Simulation summary

Q: What does optB88-vdW give for LuInS₃ [No. 36] (on the lattice of ScInS3)?
A: The calculated E_g is 1.80 eV.